crystal; symmetry; method; calculated lowest direct bandgap [eV]
Cs2GeBr4; #139; hybrid DFT (HSE06); 1.835